r²SCAN run on Hf2CSi (Imm2), (100) surface, 9.3 Å film finished: electronic DOS in a window of about ±0.2 eV centered on the Fermi energy = 0.676 states/eV per atom